| formula | method | remark | result |
|---|---|---|---|
| aluminum arsenide/In0.5625Ga0.4375P interface, coherently strained to (001)-oriented GaAs | HSE06 + spin-orbit coupling | - | electron barrier from the first layer into the second -0.020 eV; hole barrier from the first layer into the second -0.116 eV; theoretical first layer's gap 1.971 eV; theoretical second layer's gap 1.835 eV |
| Si0.6875Ge0.21875Sn0.09375/germanium interface, coherently strained to (001)-oriented Si | HSE06 + spin-orbit coupling | - | electron barrier from the first layer into the second 0.348 eV; hole barrier from the first layer into the second -0.481 eV; theoretical first layer's gap 0.589 eV; theoretical second layer's gap 0.455 eV |
| Hg0.3125Zn0.6875S/ZnS0.125Se0.875 interface, coherently strained to (001)-oriented GaAs | HSE06 + spin-orbit coupling | - | electron barrier from the first layer into the second 0.631 eV; hole barrier from the first layer into the second -0.240 eV; theoretical first layer's gap 1.971 eV; theoretical second layer's gap 2.362 eV |
| cadmium sulfide/GaAs0.625Sb0.375 interface, coherently strained to (110)-oriented GaAs0.625Sb0.375 | HSE06 + spin-orbit coupling | this method failed a lab check: barrier for electrons | electron barrier from the first layer into the second 0.386 eV |